unsupported orthorhombic SnO2(100) film (α-PbO2 type, Pbcn, 2 cation layers), Miller indices referred to a 4.7 × 5.7 × 5.2 Å cell, clean surface by one-shot HSE06 on r2SCAN+rVV10 orbitals and geometries (remark: not checked against measurements; the k-mesh can miss a band edge) -> ionisation energy (mean of both faces) 9.08 eV, electron affinity (mean of both faces) 6.13 eV, theoretical band gap (counting any surface states) 2.94 eV
an O vacancy near the interface of amorphous HfO2 on amorphous SiO2 (model 2), 0.3 Å into the amorphous HfO2 from interface 1 by HISS (remark: one site in one model; a metastable level in HSE06; the same calculation in HSE06 missed its lab check) -> transition level above valence band of amorphous HfO2 (+1/0) 3.27 eV
unpassivated Ge(100) p(2×2) surface with buckled dimers, reaction Ti(OiPr)4 → Ti(OiPr)3* + OiPr* (dissociative adsorption), in-plane supercell area 1.28 nm² by rev-vdW-DF2//r2SCAN+rVV10 (remark: r2SCAN+rVV10 missed its lab check on barriers; a lower path may exist; crowded by its periodic images) -> activation barrier (from the adsorbed state) 0.28 eV, transition-state energy (relative to the separated reactants) -1.21 eV, reverse barrier 0.14 eV, overall barrier (largest rise from any state to a later one) 0.28 eV
wurtzite AlN (P63mc), C on N's site next to Hf on Al's site, charge +1, spin 1/2, about C3v symmetry, nucleus: N with 4 Al at 1.89 to 1.90 Å, 2.94 Å from the atom with the most spin, mean of 3 alike by DFT-HSE06 -> principal ¹⁴N hyperfine value (smallest in size) 2.07 MHz, principal ¹⁴N hyperfine value (middle in size) 2.13 MHz, principal ¹⁴N hyperfine value (largest in size) 11.2 MHz, core-polarization part of the isotropic ¹⁴N hyperfine coupling -2.87 MHz
amorphous In-Ga-Zn-O (In:Ga:Zn = 3:1:1), O atom (bonded to 3 In, 1 Ga and 1 Zn; 3.43 Å from the defect) at an O vacancy holding one H (charge -1; as H on metal; the missing O was bonded to 4 In; nearest metals In at 2.1 Å, In at 2.1 Å, In at 2.5 Å, In at 2.6 Å and In at 2.8 Å) by DFT-r2SCAN (remark: such values missed their lab check; a learned potential made the glass; it may ionize in a larger cell; metals trap two of the electrons, and in HSE06 such forms are almost never as stable as charge +1) -> quadrupole coupling C_Q of ¹⁷O 1.59 MHz, field-gradient asymmetry η 0.42
amorphous In-Ga-Zn-O (In:Ga:Zn = 1:3:6), O atom (bonded to 2 In and 2 Zn; 3.06 Å from the defect) at interstitial H (charge -1; as a hydroxyl; nearest metals Ga at 2.5 Å, Zn at 2.5 Å, In at 3.0 Å, In at 3.0 Å and Ga at 3.0 Å) by DFT-r2SCAN (remark: not checked against measurements; a learned potential made the glass; it may ionize in a larger cell; metals trap two of the electrons, and in HSE06 such forms are almost never as stable as charge +1; without the cell's charged background, about 0.2 eV higher per unit of positive charge; with the core hole its sign may differ) -> initial-state O 1s binding-energy shift (relative to its element's mean in the defect-free film) -0.26 eV, initial-state O 1s binding-energy shift (relative to the same atom without the defect) 0.09 eV
amorphous Si3N4 surface terminated with 4.3 NH2 and 4.3 NH per nm², etch step (*N)Si(OH)3 + H2O(g) + H2O(g) → *NH + H2O(g) + Si(OH)4(g) (H2O breaking the last Si-N back bond, with a second H2O as the proton's relay; once the site has reacted with 2 H2O), four-coordinate Si site, Si-O = 1.62/1.64/1.64 Å and Si-N = 1.75 Å in the initial state, 1.75 Å bond dissociates, 1.16 nm² periodic cell by r2SCAN+rVV10 (remark: one patch of a glass that a learned potential made; one site of one small amorphous model; the surface is metastable, as it has a lower form) -> highest occupied level of the slab (before the step, relative to vacuum) -5.31 eV, lowest unoccupied level of the slab (before the step, relative to vacuum) -1.26 eV
bare (110)-oriented niobium surface, ordered monolayer of the carboxylic acid C13H26O2 (R-COOH → RCOO* + ½ H2, R = dodecyl) by optB88-vdW on rev-vdW-DF2 geometries (remark: this kind of calculation missed its lab check; at one density or more, a carboxylate has bent over, and binds through its carbon too) -> packing density with the lowest energy per molecule (out of 3.72, 4.34 and 5.21) 3.72 molecules/nm²